Computed values

At the PBEsol ΔSCF on r²SCAN+rVV10 geometries level, an I atom (bonded to 3 Rh of the surface; one of 2 alike) of reacted SiH2I2 (split into SiH (on Rh), H (on Rh) and 2 × I (on Rh)) on pristine rhodium (111) substrate (areal coverage of 1.01 per square nanometer) (remark: not checked against measurements; other products may be lower) shows a core-level I 3d5/2 binding-energy shift (relative to I bonded to Si in gaseous SiH2I2, after adding the adsorbate-free surface's work function) of -1.57 eV.

According to RPBE//r²SCAN+rVV10, the reaction SiH2Cl* → SiH2* + Cl* (decomposition of an adsorbed fragment; the group's Cl moves to a surface Si atom that is three or more bonds from its site, and its Si atom bonds to a surface Si atom that is two bonds from its site) at the two atoms of one dimer (Si-SiH2Cl and Ge-Cl) on Si(001) 2×1 surface without co-adsorbates (periodic surface cell, 2.36 nm²) (remark: not checked against measurements) has a reaction energy (to the product, at the best site found) of -0.63 eV.

According to DFT-PBEsol, monoclinic (P21/c) HfO2 with Ta on 6.25% of the cation sites and N on 3.12% of the anion sites (stress-free, one quasi-random Hf30Ta2O62N2 cell) has a mean static permittivity (at fixed strain) of 18.9, a lowest principal static permittivity (at fixed strain) of 15.3, a middle principal static permittivity (at fixed strain) of 20.0 and a highest principal static permittivity (at fixed strain) of 21.5.

At the DD-PBE0 level, O at an interstitial site in a-InGaZnO4 (at a site where it rests at charge 0 as a peroxide ion, with O bonded to In at 2.15 Å, Ga at 2.20 Å, In at 2.30 Å, and O bonded to Ga at 1.95 Å, Zn at 2.13 Å) (remark: a learned potential made the glass; not checked against measurements, and a related check on crystals missed; a single hole may be bound too weakly; one site in one model; includes a lasting rearrangement of the glass) shows a transition level below conduction band (0/-1) of 0.29 eV, a transition level below conduction band (-1/-2) of 1.89 eV, a transition level above valence band (0/-1) of 3.06 eV and a transition level above valence band (-1/-2) of 1.46 eV.

According to RPBE//PBE0-D3(BJ), the gas-phase reaction Ta2I10 → 2 TaI5 (remark: not checked against measurements) has a dissociation enthalpy at 298 K of -31.0 kJ/mol.

At the rev-vdW-DF2 with spin-orbit coupling level, a 3-layer stack of H-MoTe2 in AbA CaC AbA stacking (sites lettered from the bottom, anions in capitals, doped by two symmetric gates, carriers at 300 K, atoms held fixed) (remark: not checked against measurements) shows a share of the carriers on layer 1 from the bottom with 3×10¹³ holes per cm² of 0.44, a share of the carriers on layer 2 from the bottom with 3×10¹³ holes per cm² of 0.13, a share of the carriers on layer 3 from the bottom with 3×10¹³ holes per cm² of 0.44, a share of the carriers on layer 1 from the bottom with 1×10¹³ holes per cm² of 0.44, a share of the carriers on layer 2 from the bottom with 1×10¹³ holes per cm² of 0.12 and a share of the carriers on layer 3 from the bottom with 1×10¹³ holes per cm² of 0.44.

According to r²SCAN+rVV10, a freestanding rutile-type TiO2 (P42/mnm) nanosheet with (101) faces and a thickness of 6 cation layers (2 by 1 cell, each surface having taken up 7 H2O for every 50 Å²) (remark: not checked against measurements; some molecules are loosely bound and turn easily; sensitive to the arrangement of H) has a change from the bulk in the spacing between cation layers 1 and 2 (counted from the face with the higher vacuum level) of -1.0 %, a change from the bulk in the spacing between cation layers 2 and 3 (counted from the face with the higher vacuum level) of 0.8 %, a change from the bulk in the spacing between cation layers 3 and 4 (counted from the face with the higher vacuum level) of -0.6 %, a change from the bulk in the spacing between cation layers 4 and 5 (counted from the face with the higher vacuum level) of 0.7 % and a change from the bulk in the spacing between cation layers 5 and 6 (counted from the face with the higher vacuum level) of -0.9 %.

At the transition-state theory on HSE06-D3(BJ)//r²SCAN+rVV10 level, the reaction O-H* + Ru(chd)(CO)3 → O-Ru(CO)3(chd·H)* (Ru(chd)(CO)3 = tricarbonyl(1,3-cyclohexadiene)ruthenium) at a full inhibitor layer of butylphosphonic acid (bound by BuPO3H2 + OH* → PC4H10O3* + H2O; 3.4 per nm²), less one molecule per cell, on non-crystalline SiO2 with 4.1 surface OH groups per square nanometer (surface cell area 1.45 nm², p = 10 Pa) (remark: not checked against measurements; one patch of a glass that a learned potential made; the product can fall back, so it assumes a further step that takes 1 s; the slab has a lower form; with estimated vibrations) shows a log10 of the net rate per site in s⁻¹, ignoring competing reactions (150 °C) of -25.0, a log10 of the net rate per site in s⁻¹, ignoring competing reactions (250 °C) of -22.9 and a log10 of the net rate per site in s⁻¹, ignoring competing reactions (350 °C) of -21.7.

According to RPBE//rev-vdW-DF2, an adlayer of Cp on Si-terminated IrSi(011) (axes b < a < c) (1.57 nm² cell) (remark: not checked against measurements) has a mean formation energy per adsorbate (5.1 per nm², against CH4(g) and H2(g)) of 7.27 eV.

At the r²SCAN ΔSCF on r²SCAN+rVV10 geometries level, a C atom (in CO; bonded to O, and to Ti of the surface) of reacted CoCp(CO)2 (split into C5H5Co (on Si and Ti), CO (on Ti) and CO (on Si and Ti)) on pristine (001) facet of C54-type TiSi2 (areal coverage of 0.64 per square nanometer) (remark: not checked against measurements; the thin slab distorts; the surface is metastable, as it has a lower form; other products may be lower) shows a core-level C 1s binding-energy shift (relative to C bonded to O and Co in gaseous CoCp(CO)2, after adding the adsorbate-free surface's work function) of -3.70 eV, an initial-state part of the C 1s shift (relative to C bonded to O and Co in gaseous CoCp(CO)2, after adding the adsorbate-free surface's work function) of -0.36 eV and a final-state (screening) part of the C 1s shift (relative to C bonded to O and Co in gaseous CoCp(CO)2, after adding the adsorbate-free surface's work function) of -3.34 eV.

At the rev-vdW-DF2 level, the reaction CH3N* → CH3* + N* on Si-terminated hexagonal MoSi2(10-11) shows a C-N distance in the transition state (breaking bond) of 2.14 Å, a magnitude of the transition state's imaginary frequency (rigid slab) of 452 cm-1, a net Bader charge on the adsorbate in the transition state of -1.74 e and a zero-point correction to the forward barrier of -0.12 eV.

According to DFT-r2SCAN, the Σ5 (430)/(100)[001] asymmetric tilt grain boundary in bcc Nb (remark: this method missed its lab check; may depend on the cell's size) has a grain boundary energy of 1.269 J/m² and an excess volume per area of 0.20 Å.

According to r²SCAN+rVV10, NO adsorbed on the bare (111) facet of Pt (non-dissociative adsorption, θ = 0.94 nm⁻²) (remark: this method missed its lab check; the program warned about an electronic state) has an adsorption energy (negative if bound) of -2.08 eV.

According to r²SCAN-D4//ωB97X-D3(BJ), the electron-induced dipolar dissociation of gaseous FeH(CO) into H⁻ and Fe(CO)⁺ (remark: not checked against measurements) has a thermochemical threshold energy at 0 K of 9.49 eV.

At the ωB97M-V//ωB97X-D3(BJ) level, the gas-phase ion-pair formation e⁻ + SnCl3(acac) → SnCl3⁻ + acac⁺ (rearranged) + e⁻ (acac: acetylacetonato) (remark: not checked against measurements) shows a thermochemical threshold energy at 0 K of 7.29 eV.

At the DFT-r2SCAN level, m-phase ZrO2 (P21/c) with a titanium content of 6.25% of all cations (on a (001) polar-phase template at +2% epitaxial strain, in its own energetically favored orientation, one Zr30Ti2O64 quasirandom configuration) (remark: not checked against measurements) shows a mean static permittivity (at fixed strain) of 21.7, a static permittivity normal to the film (at fixed strain, with its long axis in the film's plane and its twofold axis in the film's plane) of 25.4, a mean optical permittivity of 4.93, a lowest principal static permittivity (at fixed strain) of 17.5, a middle principal static permittivity (at fixed strain) of 22.1 and a highest principal static permittivity (at fixed strain) of 25.6.

At the DFT-r2SCAN level, Cu on Hf's site in HfZrO4 (space group Pc) (net spin 2 μB at charge -1 and 1 μB at charge -2) (remark: from an extrapolated curve; such barriers missed their lab check, and real ones can be far lower) shows a classical capture barrier from the configuration-coordinate curves (electron capture at charge -1) of 1.94 eV.

At the LC-ωPBE-D3(BJ)/SMD//B3LYP-D4 level, the aqueous reaction of HF with the hydrogen-terminated Si10 cage that cleaves the Si(OH)F-Si bond at an edge site representing the (100) surface (associative attack at 1 molar etchant, with 3 more water molecules included explicitly) (remark: this method missed its lab check; in ωB97M-V/SMD it lies below a neighboring minimum, so is no barrier from that side) shows a Gibbs energy of the third transition state relative to the separated reactants (2 H transfers, 25 °C) of 57.7 kJ/mol.

At the optB88-vdW//rev-vdW-DF2 level, the dissociation of adsorbed Al(CH3)2Cl into adsorbed Al(CH3)Cl and CH3 on the Al-terminated RuAl(100) surface (remark: this method puts whole depositions too far uphill) shows a reaction energy (each species adsorbed separately) of 0.36 eV.

At the r²SCAN+rVV10 level, a free-standing (110) slab of monoclinic (P21/c) ZrO2 with 8 cation layers (each surface carrying 3 added NH3 per 39 Å²) (remark: not checked against measurements) shows a mean Bader charge of O bound to 3 cations (at the surface) of -1.32 e, a mean bond length of OH bound to 1 cation (at the surface) of 2.06 Å and a mean Bader charge of OH bound to 1 cation (at the surface) of -0.72 e.

At the LC-ωPBE-D3(BJ)/SMD//B3LYP-D4 level, the acetic acid attack in water that cleaves the Si–O bond of a Si(OH)3-OSi(OH)3 cluster used to model SiO2 (associative attack at 1 molar etchant, with 3 more water molecules included explicitly) (remark: this method missed its lab check) shows a Gibbs energy of the reactant complex relative to the separated reactants (25 °C) of 9.1 kJ/mol, a Gibbs energy of the first transition state relative to the separated reactants (Si-O forms, 25 °C) of 64.7 kJ/mol, a Gibbs energy of the first intermediate relative to the separated reactants (adduct, 25 °C) of 58.6 kJ/mol, a Gibbs energy of the second transition state relative to the separated reactants (H transfer, 25 °C) of 70.6 kJ/mol, a Gibbs energy of the second intermediate relative to the separated reactants (adduct, 25 °C) of 70.3 kJ/mol and a Gibbs energy of the third transition state relative to the separated reactants (Si-O breaks, 25 °C) of 77.2 kJ/mol.

At the PBEsol on HSE06 geometries level, a vacancy of Ti in tetragonal SrTiO3 (space group I4/mcm) (charge -1, spin 1/2, about C1 symmetry, nucleus: Sr with 12 O at 2.50 to 2.94 Å, 2.5 Å from the atom with the most spin) (remark: this charge is never the stable one; the state is in doubt; some of the distortion may be the host's own; the isotropic part lacks core polarization) shows an isotropic ⁸⁷Sr hyperfine coupling a of 0.17 MHz and an axial ⁸⁷Sr hyperfine coupling b (A∥ = a + 2b) of -0.44 MHz.

At the CCSD(T)//ωB97X-D3(BJ) level, the gas-phase abstraction InCl3 + CH3 → InCl2 + CH3Cl (remark: the same calculation in ωB97M-V missed its lab check on activation energies; its basis overbinds saddles with such heavy atoms, so the barrier is probably too low) shows an activation enthalpy at 298 K (from separated reactants, doublet path) of 62.5 kJ/mol.

At the LC-ωPBE-D3(BJ)/SMD//B3LYP-D4 level, the aqueous oxidation of the Si-Si bond of Si(SiH3)(OH)2-SiH3 (a cluster model of silicon) by peracetic acid with HF (3 further explicit waters, etchant at 1 mol/L, its parts already together, multistep oxidation) (remark: this method missed its lab check) shows a Gibbs energy of the reactant complex relative to the separated reactants (25 °C) of 12.9 kJ/mol, a Gibbs energy of the first transition state relative to the separated reactants (Si-O forms and H transfer, 25 °C) of 67.4 kJ/mol, a Gibbs energy of the intermediate relative to the separated reactants (adduct, 25 °C) of 64.4 kJ/mol, a Gibbs energy of the second transition state relative to the separated reactants (Si-O forms, Si-Si breaks, O-O breaks and 3 H transfers, 25 °C) of 92.0 kJ/mol and a Gibbs energy of the product complex relative to the separated reactants (25 °C) of -529.2 kJ/mol.